First-principles data

Compound & Symmetry & System & Method & Remark & Result \\
\hline
decomposition of the HCl adsorbate to Cl and H adatoms on molybdenum (321) & - & - & RPBE//rev-vdW-DF2 & not checked against measurements & reaction energy with each species adsorbed separately -2.79 eV \\
β-Si3N4(0001) with 6.0 NH2 and 6.0 NH per nm² & - & surface N atom (bonded to 2 Si, and to Al of the adsorbate; 1.4 Å below the adsorbate-free surface's top heavy atom) beside the adsorbed product of the step N-AlMe(OiPr)* + NH3 → N-Al(NH2)(OiPr)* + CH4 (earlier: AlMe2(OiPr) monomer binds at N-H and loses Me as CH4), coverage 0.67 per nm² & r²SCAN ΔSCF on r²SCAN+rVV10 geometries & its lab check passed, but had no case like this; the product may have lower forms & N 1s core ionization energy (relative to the vacuum level of the surface with no adsorbate, calibrated using one experimental peak) 399.95 eV; ΔE$_{B}$(N 1s) relative to the substrate line -0.47 eV; initial-state term of ΔE$_{B}$(N 1s) relative to the substrate line -0.55 eV; final-state relaxation term in BE(N 1s) − BE(substrate N 1s) 0.08 eV \\
Hacac adsorbed on Ru/Si-terminated CsCl-type RuSi(110) & - & Hacac: acetylacetone (enol) & rev-vdW-DF2 & - & shortest C–Ru bond length between adsorbate and surface 2.23 Å; shortest O–Si bond length between adsorbate and surface 1.73 Å; longest C–C bond in the adsorbed species 1.52 Å; d$_{max}$(C-O) within the adsorbate 1.46 Å \\
amorphous HfO2 with 6.7 OH per nm² & - & reaction O-H* + EtI → O-C2H5* + HI (EtI = iodoethane), 1.19 nm² cell, gas at 10 Pa & transition-state theory on ωB97M-V//r²SCAN+rVV10 & not checked against measurements; one patch of a glass that a learned potential made & Arrhenius activation energy for product desorption into the gas phase at 250 °C 0.33 eV; common logarithm of k$_{des}$ in s⁻¹ for the volatile product at 250 °C 12.0 \\
Lu/Ta co-doped orthorhombic Pbcn HfO$_{2}$ with 12.5% Lu and 12.5% Ta on the cation sites & - & no applied stress, one SQS realization with cell contents Hf$_{24}$Lu$_{4}$Ta$_{4}$O$_{64}$ & r2SCAN & not checked against measurements & energy relative to the polar o-phase (Pca2_1) 2.0 meV per formula unit \\
amorphous InGaZnO4 with 6.9 OH per nm² & - & surface Ga atom (bonded to 3 O, and to O of the adsorbate; 1.3 Å below the adsorbate-free surface's top heavy atom) beside reacted hexafluoroacetylacetone (enol) (split into C5HF6O2 (on Ga) and H (on O)), coverage 0.86 per nm² & PBEsol ΔSCF on r²SCAN+rVV10 geometries & its lab check passed, but had no case like this; one small patch, and a learned potential made the glass; the surface is metastable, as it has a lower form; other products may be lower & ΔE$_{B}$(Ga 2p3/2) relative to the substrate line 0.88 eV \\
the reaction Al(CH3)2ClI* + TiI3* → Ti(CH3)I3* + Al(CH3)ClI* on Al-terminated Al3Ti(110) & - & - & harmonic transition-state theory on r²SCAN+rVV10//rev-vdW-DF2 & the same calculation in rev-vdW-DF2 missed its lab check on barriers; may include the slab's own magnetism; only an estimate, as no saddle converged & lg(k$_{f}$/s⁻¹) at 200 °C, site-normalised, unit coverages 1.5; lg(k$_{f}$/s⁻¹) at 300 °C, site-normalised, unit coverages 3.2; lg(k$_{f}$/s⁻¹) at 400 °C, site-normalised, unit coverages 4.4; base-10 logarithm of the per-site reverse rate constant in s⁻¹ at 300 °C and unit coverages -0.2 \\
dehydrated a-SiO$_{2}$ (strained, exposed Si sites, 1.4 free OH nm⁻²) & - & Hf atom (in C11H13Hf; bonded to 11 C, and to O of the surface) of reacted HfCp2Me2 (split into C11H13Hf (on O) and CH3 (on Si)), surface coverage 0.69 nm⁻² & r²SCAN on r²SCAN+rVV10 geometries & one small patch, and a learned potential made the glass; the surface is metastable, as it has a lower form; other products may be lower & Bader effective charge of hafnium in the ground state 2.23 e; Bader charge of Hf with the core hole (hole charge included) 2.15 e; increase in the adsorbate's Bader electron population with the core hole (an overestimate of the charge transfer) 0.18 \\
amorphous Al$_{2}$O$_{3}$ with 7.2×10¹⁴ OH/cm² & - & reaction [C4H10O3Si]H* + MoCl5 → [C4H10O3Si]MoCl4* + HCl at a full inhibitor layer of butyltrihydroxysilane (bound by Si(nBu)(OH)3 + OH* → SiC4H11O3* + H2O; 3.6 per nm²), less one molecule per cell,, cell footprint 1.11 nm² & r²SCAN+rVV10 & not checked against measurements; one patch of a glass that a learned potential made; the reference layer relaxed to a lower form; the slab has a lower form & transition-state energy referenced to the reactants at infinite separation -0.32 eV; activation energy E$_{a}$ referenced to the adsorbed state 0.91 eV; ΔE$_{rxn}$ (separated reactants → separated products) -0.70 eV \\
4H-SiC & P6$_{3}$mc, #186 & magnesium–vacancy complex (Mg$_{\mathrm{Si}}$–v$_{\mathrm{C}}$), on a hexagonal Si lattice site and a quasi-cubic C lattice site, total spin moment 1 μB in the +1 charge state and 0 μB in the 0 charge state & DD-r²SCAN & - & ΔQ in the one-dimensional configuration coordinate diagram (+1/0) 0.91 amu^½ Å; maximum atomic displacement between charge states +1 and 0 0.09 Å \\
orthorhombic ZrTi$_{2}$O & Cmmm, #65 & structure optimized with r2SCAN, axes chosen so that b > a > c & HSE06 & - & areal ballistic conductance for transport normal to the (001) plane 0.333 ×10¹⁵ S/m²; areal ballistic conductance for transport normal to the (100) plane 0.573 ×10¹⁵ S/m²; areal ballistic conductance for transport normal to the (010) plane 0.501 ×10¹⁵ S/m²; areal ballistic conductance for transport normal to the (110) plane 0.555 ×10¹⁵ S/m²; areal ballistic conductance for transport normal to the (101) plane 0.444 ×10¹⁵ S/m²; areal ballistic conductance for transport normal to the (011) plane 0.373 ×10¹⁵ S/m² \\
reaction Ir(EtCp)(cod)* → Ir(cod)* + (EtCp)* on Ir(111) & - & cod: 1,5-cyclooctadiene & harmonic transition-state theory on r²SCAN+rVV10//rev-vdW-DF2 & the same calculation in rev-vdW-DF2 missed its lab check on barriers; the saddle is mainly another motion than the bond's breaking & log₁₀ of the forward rate constant k$_{f}$ (s⁻¹) at 200 °C 4.9; log₁₀ of the forward rate constant k$_{f}$ (s⁻¹) at 300 °C 6.4; log₁₀ of the forward rate constant k$_{f}$ (s⁻¹) at 400 °C 7.4; base-10 logarithm of the per-site reverse rate constant in s⁻¹ at 300 °C and unit coverages -21.6; log10 of the reaction probability per incident gas molecule at 300 °C 0.0 \\
F$_{2}$/hydroxylated anatase TiO$_{2}$(001), terminal OH density 4.7 nm⁻² & - & molecular adsorption, coverage 0.78 nm⁻² & r²SCAN+rVV10 & not checked against measurements; the real surface's reconstruction is left out; at best metastable, as a reacted form is lower in r2SCAN+rVV10 & energy of adsorption, negative when adsorption is favorable -0.25 eV \\
bare (110) face of RuAl & - & surface Ru atom (bonded to 6 Al and 4 Ru, and to C and O of the adsorbate; 0.1 Å above the adsorbate-free surface's top heavy atom) beside intact adsorbed EtCOOH, surface coverage 1.00 nm⁻² & r²SCAN ΔSCF on r²SCAN+rVV10 geometries & its lab check passed, but had no case like this; its calibration, in a metal, may not carry over & Ru 3d5/2 BE (vs. E$_{F}$, one-point calibration to experiment) 279.15 eV \\
interstitial H near the a-HfO$_{2}$/a-InGa$_{3}$Zn$_{2}$O$_{8}$ interface & - & within amorphous InGa$_{3}$Zn$_{2}$O$_{8}$, 1.2 Å off interface 2, attached to 1 O in charge state q = +1, to 2 Zn in charge state q = -1 & HISS & one site in one model; shallow levels aren't counted & Fermi-level-independent charge state in the band gap of amorphous InGa$_{3}$Zn$_{2}$O$_{8}$ 1 e \\
gaseous MoMeCl & - & name: chloro(methyl)molybdenum & ωB97M-V//ωB97X-D3(BJ) & not checked against measurements & vertical IE 8.10 eV; adiabatic ionization energy 7.97 eV; vertical electron affinity (VEA) 0.86 eV; EA (adiabatic) 1.48 eV; anion vertical electron detachment energy (VEDE) 2.28 eV \\
bare (111) face of copper & - & reaction Hf(NMe2)4 → Hf(NMe2)3* + NMe2* (Hf(NMe2)4 = tetrakis(dimethylamido)hafnium) at a full inhibitor layer of pyrrole (bound by pyrrole → C4H4N* + ½ H2; 4.0 per nm²), less one molecule per cell,, 1.48 nm² supercell, gas pressure 10 Pa & transition-state theory on optB88-vdW//r²SCAN+rVV10 & not checked against measurements; from a constrained structure, not a true saddle; the inhibitors move aside, over an unknown barrier; with estimated vibrations & log10 of the rate constant from the adsorbed state in s⁻¹ at 250 °C 9.3 \\
(41$\bar{5}$1) boundary between twin-related grains of WC in the WC crystal structure & - & - & RPBE & not checked against measurements & work of separation 3.66 J m-2 \\
dissociative electron attachment to gas-phase ZrCl$_{3}$(O$_{2}$CH) forming O$_{2}$CH⁻ and ZrCl$_{3}$ & - & - & PBE0-D3(BJ)//ωB97X-D3(BJ) & not checked against measurements & E$_{th}$ (thermochemical, 0 K) 1.73 eV \\
step Rh(CH$_{2}$CHCHCH$_{2}$)* + O* ⟶ CH$_{2}$CHCHCH$_{2}$O* + Rh* on the Rh(211) slab & - & - & rev-vdW-DF2 & this method missed its lab check; the saddle is only one stage's, and another may be higher; DFT didn't follow the whole path & activation barrier with respect to the separately adsorbed reactants 1.89 eV \\
electron-impact production of O⁺ from gaseous PO with neutral P and 2 free electrons in the final state & - & - & r²SCAN-D4//ωB97X-D3(BJ) & not checked against measurements & E$_{th}$ (thermochemical, 0 K) 19.78 eV \\
CF adsorbed on Si(100)-(2×1), with one H on each dimer atom & - & coverage 0.85 per nm², reacted: its C on 2 Si, inserted into a surface bond, and in the surface 1 Si-Si bond opened & r²SCAN+rVV10 & not checked against measurements & reactive chemisorption energy, gas-phase reference (negative = exothermic) -3.48 eV \\
gaseous SeHF & - & - & PBE0-D3(BJ) & - & dipole moment 1.78 D; energy of the highest occupied molecular orbital -7.18 eV; calculated HOMO-LUMO separation 4.96 eV; ZPE correction to the electronic energy 23.6 kJ/mol; entropy at 298 K and standard pressure 252 J/(mol K); harmonic frequency of the strongest IR band 678 cm^-1 \\
bare (110) face of tungsten & - & bis(acetylacetonato)dicarbonylruthenium adsorbed, cell footprint 1.48 nm² & optB88-vdW//r²SCAN+rVV10 & not checked against measurements; crowded by its periodic images; the adsorbed molecule has a nearly broken bond & adsorption energy for molecular (undissociated) adsorption, negative if favourable -4.77 eV \\